formula  case  theory  remark  result
hexagonal SiC (4H, P6₃mc) with 3.0×10²¹ B atoms/cm³ occupying 6.25% of the C positions  periodic supercell, dopant charge state q = 0, k site next to 4 Si, undoped r2SCAN cell parameters, site point group 3m, SOC not included  HSE06 on r²SCAN geometries  not checked against measurements; another form is close in energy, and other methods may prefer it; its carriers are neither clearly free nor bound  conduction-band shift ΔEc relative to the undoped crystal, aligned at the host cores 0.144 eV; unfolded weight at the conduction band edge Ec 98 %; B-projected weight of the conduction-band edge 2.4 %; minority-spin CBM minus majority-spin CBM 0.021 eV
GaN:Si (P6₃mc) with [Si] = 9.2×10²⁰ cm⁻³ (2.08% of N sites)  neutral dopants arranged periodically, fixed undoped r2SCAN cell, without spin-orbit interaction  r2SCAN  not checked against measurements  conduction-band shift ΔEc relative to the undoped crystal, aligned at the host cores 0.102 eV; unfolded weight at the conduction band edge Ec 94 %; Si-projected weight of the conduction-band edge 0.8 %; minority-spin CBM minus majority-spin CBM 0.013 eV
heavily doped InGaZnO₄ (R3m) in which 3.1×10²¹ titanium atoms per cm³ replace 25% of the zinc atoms  Ga/Zn layer-ordered crystal, periodic neutral dopants, pristine r2SCAN cell, no SOC  HSE06 on r²SCAN geometries  not checked against measurements; dopant states pin the Fermi level, so the carrier count is an estimate  conduction-band shift ΔEc relative to the undoped crystal, aligned at the host cores -0.253 eV; unfolded weight at the conduction band edge Ec 97 %; Ti-projected weight of the conduction-band edge 1.1 %; minority-spin CBM minus majority-spin CBM 0.014 eV
heavily doped InGaZnO₄ (R3m) in which 3.1×10²¹ selenium atoms per cm³ replace 6.25% of the oxygen atoms  crystal with Ga and Zn in separate layers, periodic array of neutral dopants, site beside 1 Ga and 3 Zn, at the undoped r2SCAN lattice, site symmetry 3m, no spin-orbit coupling  TASK on r²SCAN geometries  not checked against measurements; another form is close in energy, and other methods may prefer it  conduction-band shift ΔEc relative to the undoped crystal, aligned at the host cores 0.091 eV; unfolded weight at the conduction band edge Ec 91 %; Se-projected weight of the conduction-band edge 2.4 %
heavily doped InGaZnO₄ (R3m) in which 3.1×10²¹ lutetium atoms per cm³ replace 25% of the zinc atoms  Ga/Zn layer-ordered crystal, periodic neutral dopants, pristine r2SCAN cell, no SOC  HSE06 on r²SCAN geometries  not checked against measurements  conduction-band shift ΔEc relative to the undoped crystal, aligned at the host cores -0.294 eV; unfolded weight at the conduction band edge Ec 98 %; Lu-projected weight of the conduction-band edge 3.1 %
InP:C (F-43m, [C] = 1.2×10²¹ cm⁻³, 6.25% of the In sublattice)  periodic array of neutral dopants, at the undoped r2SCAN+rVV10 lattice, site symmetry 3m, no spin-orbit coupling  HSE06 on r²SCAN geometries  not checked against measurements; another form is close in energy, and other methods may prefer it  conduction-band shift ΔEc relative to the undoped crystal, aligned at the host cores -0.398 eV; unfolded weight at the conduction band edge Ec 61 %; C-projected weight of the conduction-band edge 3.6 %; minority-spin CBM minus majority-spin CBM 0.058 eV
F-43m 3C-SiC with Ge impurities filling 3.12% of the C sites (N_Ge = 1.5×10²¹ cm⁻³)  neutral dopants arranged periodically, fixed undoped r2SCAN cell, without spin-orbit interaction  TASK on r²SCAN geometries  not checked against measurements  conduction-band shift ΔEc relative to the undoped crystal, aligned at the host cores -0.024 eV; unfolded weight at the conduction band edge Ec 98 %; Ge-projected weight of the conduction-band edge 2.6 %
SnO₂:S (P42/mnm, 3.12% of the O sublattice, [S] = 1.7×10²¹ cm⁻³)  periodic array of neutral dopants, at the undoped r2SCAN lattice, site symmetry m, no spin-orbit coupling  TASK on r²SCAN geometries  not checked against measurements; another form is close in energy, and other methods may prefer it  conduction-band shift ΔEc relative to the undoped crystal, aligned at the host cores 0.146 eV; unfolded weight at the conduction band edge Ec 96 %; S-projected weight of the conduction-band edge 2.3 %
heavily iodine-doped β-Ga₂O₃ (C2/m) with dopants occupying 2.78% of the oxygen sites (1.6×10²¹ atoms/cm³)  periodic array of neutral dopants, site beside 3 Ga (1 of them tetrahedral), at the undoped r2SCAN lattice, no spin-orbit coupling  LAK on r²SCAN geometries  not checked against measurements; forms that distort the whole host were lower  conduction-band shift ΔEc relative to the undoped crystal, aligned at the host cores 0.049 eV; unfolded weight at the conduction band edge Ec 92 %; I-projected weight of the conduction-band edge 1.5 %
heavily doped InGaZnO₄ (R3m) in which 3.1×10²¹ scandium atoms per cm³ replace 25% of the zinc atoms  Ga/Zn layer-ordered crystal, periodic neutral dopants, pristine r2SCAN cell, no SOC  TASK on r²SCAN geometries  not checked against measurements  conduction-band shift ΔEc relative to the undoped crystal, aligned at the host cores -0.064 eV; unfolded weight at the conduction band edge Ec 98 %; Sc-projected weight of the conduction-band edge 1.3 %
F-43m 3C-SiC with Sn impurities filling 3.12% of the C sites (N_Sn = 1.5×10²¹ cm⁻³)  neutral dopants arranged periodically, fixed undoped r2SCAN cell, without spin-orbit interaction  HSE06 on r²SCAN geometries  not checked against measurements  conduction-band shift ΔEc relative to the undoped crystal, aligned at the host cores -0.028 eV; unfolded weight at the conduction band edge Ec 96 %; Sn-projected weight of the conduction-band edge 3.8 %
hexagonal SiC (4H, P6₃mc) with 1.3×10²¹ Ge atoms/cm³ occupying 2.78% of the C positions  periodic supercell, dopant charge state q = 0, k site next to 4 Si, undoped r2SCAN cell parameters, site point group 3m, SOC not included  LAK on r²SCAN geometries  not checked against measurements; another form is close in energy, and other methods may prefer it  conduction-band shift ΔEc relative to the undoped crystal, aligned at the host cores 0.005 eV; unfolded weight at the conduction band edge Ec 97 %; Ge-projected weight of the conduction-band edge 1.8 %
2H-MoSe2 (P63/mmc) with P on 6.25% of the Se sites (2.0×10²¹ cm⁻³)  bulk layered crystal, periodic array of neutral dopants, at the undoped r2SCAN+rVV10 lattice, no spin-orbit coupling  TASK on r²SCAN+rVV10 geometries  not checked against measurements; its carriers are neither clearly free nor bound  conduction-band shift ΔEc relative to the undoped crystal, aligned at the host cores 0.063 eV; unfolded weight at the conduction band edge Ec 93 %; P-projected weight of the conduction-band edge 0.6 %
GaN:Cd (P6₃mc) with [Cd] = 6.1×10²⁰ cm⁻³ (1.39% of Ga sites)  neutral dopants arranged periodically, fixed undoped r2SCAN cell, without spin-orbit interaction  LAK on r²SCAN geometries  not checked against measurements; its carriers are neither clearly free nor bound  conduction-band shift ΔEc relative to the undoped crystal, aligned at the host cores 0.020 eV; unfolded weight at the conduction band edge Ec 100 %; Cd-projected weight of the conduction-band edge 0.8 %; minority-spin CBM minus majority-spin CBM 0.008 eV
heavily doped InGaZnO₄ (R3m) in which 3.1×10²¹ germanium atoms per cm³ replace 25% of the zinc atoms  Ga/Zn layer-ordered crystal, periodic neutral dopants, pristine r2SCAN cell, no SOC  r2SCAN  not checked against measurements  conduction-band shift ΔEc relative to the undoped crystal, aligned at the host cores -0.411 eV; unfolded weight at the conduction band edge Ec 93 %; Ge-projected weight of the conduction-band edge 5.1 %
F-43m 3C-SiC with Ga impurities filling 3.12% of the C sites (N_Ga = 1.5×10²¹ cm⁻³)  neutral dopants arranged periodically, fixed undoped r2SCAN cell, without spin-orbit interaction  LAK on r²SCAN geometries  not checked against measurements  conduction-band shift ΔEc relative to the undoped crystal, aligned at the host cores 0.016 eV; unfolded weight at the conduction band edge Ec 96 %; Ga-projected weight of the conduction-band edge 3.1 %; minority-spin CBM minus majority-spin CBM 0.013 eV